Computed values

non-crystalline Ga-Zn oxide of metal composition Ga:Zn = 1:1, Ga atom (bonded to 4 O at 1.82 to 1.91 Å) (the higher in coupling of 2 such), pristine structure from quench run 3 | HSE06 on r2SCAN geometries (remark: such values missed their lab check; a learned potential made the glass) | ⁷¹Ga quadrupolar coupling constant C_Q 17.9 MHz
amorphous In-Ga oxide (In:Ga = 2:1), Ga atom (with a share of the trapped electrons; neighbours O at 1.91, 2.01, 2.09 and 2.29 Å; nearest metal Ga at 2.92 Å; 1.55 Å from the defect) at an O vacancy (charge 0; the missing O was bonded to 2 In and 2 Ga; nearest metals Ga at 1.6 Å, In at 2.1 Å, Ga at 2.2 Å, In at 2.4 Å and Ga at 3.4 Å) | HSE06 on r2SCAN geometries (remark: such values missed their lab check; a learned potential made the glass; the structure isn't a minimum in HSE06) | ⁷¹Ga quadrupolar coupling constant C_Q 21.2 MHz | quadrupolar asymmetry parameter ηQ 0.73
non-crystalline In-Ga oxide of metal composition In:Ga = 1:2, Ga atom (bonded to 5 O at 1.90 to 2.03 Å), pristine structure from quench run 5 | DFT (r2SCAN) (remark: such values missed their lab check; a learned potential made the glass; the sign means little, as η is near 1) | ⁷¹Ga quadrupolar coupling constant C_Q 16.0 MHz | quadrupolar asymmetry parameter ηQ 0.99
non-crystalline Ga-Zn oxide of metal composition Ga:Zn = 1:2, Ga atom (bonded to 4 O at 1.81 to 1.89 Å) (the higher in coupling of 2 such), pristine structure from quench run 4 | DFT (r2SCAN) (remark: such values missed their lab check; a learned potential made the glass) | ⁷¹Ga quadrupolar coupling constant C_Q 15.1 MHz | quadrupolar asymmetry parameter ηQ 0.60